At the r2SCAN+rVV10 level, TaSe2 [Fmm2, no. 42] shows a largest spin moment within a sphere of 0.40 μB.
According to r2SCAN+U, Rb2InMoF6 [Fm-3m, no. 225] has a largest spin moment within a sphere of 1.75 μB.
At the r2SCAN meta-GGA level, Zr4TiZn7 [P-1, no. 2] shows a largest spin moment within a sphere of 0.88 μB.
At the r2SCAN meta-GGA level, URuB4 [Cmmm, no. 65] shows a largest spin moment within a sphere of 1.53 μB.